Computed values

r2SCAN+rVV10 run on Sr4OBr6 [No. 186] finished: mean onsite force constant of the strontium atoms = 82 N/m, mean onsite force constant of the oxygen atoms = 122 N/m, mean onsite force constant of the bromine atoms = 49 N/m
r2SCAN+rVV10 run on FeOCl-type TiNI finished: mean onsite force constant of the titanium atoms = 230 N/m, mean onsite force constant of the nitrogen atoms = 229 N/m, mean onsite force constant of the iodine atoms = 79 N/m
r2SCAN+rVV10 run on SrCa8As6 [No. 148] finished: mean onsite force constant of the strontium atoms = 65 N/m, mean onsite force constant of the calcium atoms = 77 N/m, mean onsite force constant of the arsenic atoms = 89 N/m
r2SCAN meta-GGA run on NdAuGe [No. 186] finished: mean onsite force constant of the neodymium atoms = 87 N/m, mean onsite force constant of the gold atoms = 97 N/m, mean onsite force constant of the germanium atoms = 116 N/m
r2SCAN meta-GGA run on SrZn2As2 [No. 164] finished: mean onsite force constant of the strontium atoms = 76 N/m, mean onsite force constant of the zinc atoms = 71 N/m, mean onsite force constant of the arsenic atoms = 122 N/m
r2SCAN+rVV10 run on BaIn2P2 [No. 11] finished: mean onsite force constant of the barium atoms = 61 N/m, mean onsite force constant of the indium atoms = 115 N/m, mean onsite force constant of the phosphorus atoms = 114 N/m
r2SCAN+U run on FeIn(BO3)2 [R-3] finished: mean onsite force constant of the iron atoms = 243 N/m, mean onsite force constant of the indium atoms = 250 N/m, mean onsite force constant of the boron atoms = 611 N/m, mean onsite force constant of the oxygen atoms = 336 N/m
r2SCAN+rVV10 run on Cd2Sn2SbAs3 [No. 5] finished: mean onsite force constant of the cadmium atoms = 85 N/m, mean onsite force constant of the tin atoms = 154 N/m, mean onsite force constant of the antimony atoms = 135 N/m, mean onsite force constant of the arsenic atoms = 139 N/m
r2SCAN+rVV10 run on ThTe3 [No. 11] finished: mean onsite force constant of the thorium atoms = 155 N/m, mean onsite force constant of the tellurium atoms = 87 N/m
r2SCAN+U run on K2CoO2 [No. 14] finished: mean onsite force constant of the potassium atoms = 44 N/m, mean onsite force constant of the cobalt atoms = 245 N/m, mean onsite force constant of the oxygen atoms = 148 N/m
r2SCAN meta-GGA run on Mg3SeS2 [No. 71] finished: mean onsite force constant of the magnesium atoms = 72 N/m, mean onsite force constant of the selenium atoms = 109 N/m, mean onsite force constant of the sulfur atoms = 99 N/m
r2SCAN meta-GGA run on ZnCO3 [No. 62] finished: mean onsite force constant of the zinc atoms = 124 N/m, mean onsite force constant of the carbon atoms = 889 N/m, mean onsite force constant of the oxygen atoms = 399 N/m